| formula | space group | system | method | remark | result |
|---|---|---|---|---|---|
| adsorbate-free buckled-dimer Si(100)-p(2×2) surface | - | one impact of a neutral 25 eV F atom, 0° off normal, aimed 0.1 Å from the uppermost Si, initial line of flight 0.10 Å from top Si and 1.82 Å from Si at depth 1.4 Å, T_sub = 0 K, depth w.r.t. the uppermost host atom (+ below, − above) | r2SCAN molecular dynamics | the pseudopotentials make the closest collision's repulsion too low; one trajectory, not a mean | PE gain (t = 0.6 fs) -0.95 eV; PE gain (t = 4.4 fs) -1.67 eV; PE gain (t = 8.2 fs) -3.58 eV; PE gain (t = 11.8 fs) -4.09 eV; PE gain (t = 21.2 fs) -3.08 eV; PE gain (t = 39.8 fs) 8.24 eV |
| gaseous Se(NH2)(NEt2) | - | name: amido(diethylamido)selenium | ωB97M-V without VV10//ωB97X-D3(BJ) | not checked against measurements | isotropic static electronic polarizability 14.4 Å³ |
| amorphous Ta2O5 with a surface OH density of 4.7 nm⁻² | - | C atom (in C2H5Al; bonded to 3 H and C) of the adsorbed product of the step O-H* + O-AlEt2* → (O)2AlEt* + C2H6 (earlier: AlEt3 monomer binds at O-H and loses Et as C2H6), adsorbed at an areal density of 0.79/nm² | PBEsol ΔSCF on r2SCAN+rVV10 geometries | its lab check passed, but had no case like this; one small patch, and a learned potential made the glass; the surface is metastable, as it has a lower form; the product may have lower forms | binding energy Eb of the carbon 1s level with respect to the vacuum level of the surface without adsorbates (calibrated to one measured line) 289.07 eV |
| clean W(110) | - | C atom (bonded to 3 H and C; one of 4 alike) of intact adsorbed Hf(NEtMe)4, adsorbed at an areal density of 0.67/nm² | r2SCAN on r2SCAN+rVV10 geometries | the hole is probably overscreened in this small cell; a charge-transfer final state, so the main line may lie higher | QTAIM charge of C in the presence of the core hole, including the hole's charge -1.09 e; adsorbate's uptake of Bader electrons in response to core ionisation (overstates the charge transfer) 0.55 |
| reaction Al(C2H5)2(Cp)* → Al(C2H5)(Cp)* + C2H5* on Al-terminated NiAl(100) | - | - | r2SCAN+rVV10//rev-vdW-DF2 | the same calculation in rev-vdW-DF2 missed its lab check | saddle-point energy with respect to the gaseous reactant -2.60 eV |
| cubic Ga7AlAs8 | No. 216 | substitutional I on the As site (I_{As}), ordered alloy, 16e Wyckoff site, mixed Al1Ga3 coordination shell, average bond length 2.45 Å | HSE06 hybrid DFT | - | nearest-neighbor I-Al distance (charge state +2) 2.76 Å; I displacement from the ideal lattice site, charge state +2 0.03 Å; nearest-neighbor I-Al distance (charge state 0) 2.72 Å; I displacement from the ideal lattice site, charge state 0 0.21 Å |
| fluorinated (-111) surface of monoclinic HfO2 with 18.3 F atoms per nm² | - | reaction Hf(HCOO)4* → Hf vacancy + Hf(HCOO)4(g) at a top Hf atom (originally bonded to 6 F; already out on the surface, 6.3 Å from its lattice site), reconstructed surface, 1.31 nm² cell | ωB97M-V//r2SCAN+rVV10 | not checked against measurements; the last uptake includes an O atom's return to its site; the surface has many rebuilt forms, and lower ones may exist; the surface is metastable, as it has a lower form | etch product desorption energy 4.42 eV |
| wurtzite AlN | P63mc | C on N's site next to Li on Al's site, charge -2, C3v symmetry, atom: the defect's Li, with 3 N and 1 C as neighbours | r2SCAN meta-GGA | - | single-atom spring constant k_max along the stiffest direction with all other atoms clamped 6.27 eV/Å²; self-force constant along the middle principal axis with the rest of the lattice frozen 6.09 eV/Å²; minimum principal value of the onsite force-constant tensor Φii (all other atoms clamped) 4.20 eV/Å² |